Relaxed structures from a DFT study of the reaction HCOOH* → HCOO* + H* on Ru(10-15) precovered with 8.9 CO per nm²

They can include metastable forms and reference structures, such as a clean host or a free molecule. Learned potentials proposed many of the starting structures, and made any amorphous part.

A slab (C12O12Ru80), relaxed in rev-vdW-DF2 with the first 40 atoms held:
104
Lattice="12.5651 0 0 -1.1695 10.7792 0 0 0 22.5" pbc="T T F"
Ru 6.883 0.747 6
Ru 6.591 3.442 6
Ru 6.299 6.136 6
Ru 6.006 8.831 6
Ru 0.308 0.034 6.134
Ru 0.016 2.728 6.134
Ru -0.276 5.423 6.134
Ru -0.569 8.118 6.134
Ru 4.544 1.856 6.804
Ru 4.252 4.551 6.804
Ru 3.96 7.246 6.804
Ru 3.667 9.941 6.804
Ru 10.535 1.143 6.937
Ru 10.242 3.838 6.937
Ru 9.95 6.533 6.937
Ru 9.657 9.227 6.937
Ru 2.498 0.271 7.607
Ru 2.205 2.966 7.607
Ru 1.913 5.661 7.607
Ru 1.621 8.355 7.607
Ru 8.196 2.252 7.741
Ru 7.903 4.947 7.741
Ru 7.611 7.642 7.741
Ru 7.318 10.337 7.741
Ru 0.159 1.381 8.411
Ru -0.134 4.075 8.411
Ru -0.426 6.77 8.411
Ru -0.718 9.465 8.411
Ru 6.149 0.667 8.544
Ru 5.857 3.362 8.544
Ru 5.564 6.057 8.544
Ru 5.272 8.752 8.544
Ru 10.385 2.49 9.214
Ru 10.092 5.185 9.214
Ru 9.8 7.88 9.214
Ru 9.508 10.574 9.214
Ru 3.81 1.777 9.348
Ru 3.518 4.471 9.348
Ru 3.225 7.166 9.348
Ru 2.933 9.861 9.348
Ru 8.339 0.904 10.008
Ru 8.05 3.602 9.993
Ru 7.749 6.293 10.001
Ru 7.468 8.989 9.995
Ru 1.762 0.198 10.122
Ru 1.464 2.886 10.137
Ru 1.177 5.577 10.118
Ru 0.879 8.274 10.111
Ru 6.005 2.008 10.762
Ru 5.705 4.717 10.765
Ru 5.413 7.395 10.77
Ru 5.12 10.109 10.769
Ru 11.961 1.29 10.922
Ru 11.68 4.006 10.936
Ru 11.373 6.694 10.891
Ru 11.094 9.373 10.921
Ru 3.935 0.425 11.635
Ru 3.617 3.123 11.573
Ru 3.34 5.819 11.639
Ru 3.053 8.514 11.575
Ru 9.626 2.412 11.7
Ru 9.342 5.101 11.69
Ru 9.051 7.794 11.691
Ru 8.755 10.496 11.707
Ru 1.555 1.559 12.34
Ru 1.327 4.21 12.33
Ru 0.995 6.915 12.427
Ru 0.763 9.654 12.43
Ru 7.602 0.828 12.462
Ru 7.315 3.522 12.544
Ru 7.013 6.215 12.463
Ru 6.742 8.914 12.546
Ru 12.145 0.006 13.171
Ru 11.897 2.644 13.171
Ru 11.544 5.315 13.196
Ru 11.194 8.047 13.219
Ru 5.264 1.9 13.304
Ru 4.955 4.662 13.316
Ru 4.706 7.299 13.329
Ru 4.415 10.049 13.33
C 1.207 10.037 14.247
C 1.32 6.776 14.305
C 7.365 8.999 14.346
C 7.91 3.576 14.357
C 10.306 6.57 14.353
C 11.07 1.173 14.455
C 4.58 3.226 14.732
C 5.977 0.682 14.802
C 11.557 4.085 14.771
C 5.374 6.007 14.813
C 4.295 8.644 14.831
C 10.871 9.186 14.788
O 9.535 6.443 15.227
O 10.326 1.147 15.358
O 1.53 6.706 15.438
O 7.694 9.052 15.448
O 1.434 10.254 15.359
O 8.241 3.601 15.459
O 4.095 3.153 15.797
O 6.378 0.737 15.903
O 11.517 3.97 15.932
O 5.769 6.038 15.917
O 10.758 9.36 15.935
O 4.009 8.614 15.967
